Computed values

formula & case & method & remark & added area-specific resistance vs. the undoped boundary [fΩ m²] & ASR (area-specific resistance) [fΩ m²] & average electron reflection coefficient [%] & G/A (Landauer) [×10¹⁵ S/m²] \\
\hline
Ni at the Σ5 (310)[001] symmetric tilt grain boundary in bcc Mo & substituting for Mo, 3.19 solute atoms per nm² & r2SCAN + Landauer transport & this method missed its lab check on pure metals' clean boundaries; the solute changed the boundary's structure & 0.185 & 0.852 & 51.1 & 0.6002 \\
O interstitial at the asymmetric Σ75 (3 $\bar{4}$ 0)/(2 $\bar{1}$1 10) grain boundary in fcc Cu (misorientation 52.2°) & site 13 of 96, sorted from most to least stable with an ML potential, 1.04 solute atoms nm⁻² & PBEsol + Landauer transport & the same calculation in r2SCAN missed its lab check on pure metals' clean boundaries; may depend on the cell's size & 0.11 & 0.305 & 26.3 & 0.8620 \\
Si solute at the (11$\bar{2}$1)[1$\bar{1}$00] STGB in hcp Ru & Ru-site substitution, solute areal density 2.39 nm⁻² & r2SCAN + Landauer transport & this method missed its lab check on pure metals' clean boundaries; the solute changed the boundary's structure; may not be converged & 0.149 & 0.545 & 46.1 & 0.8450 \\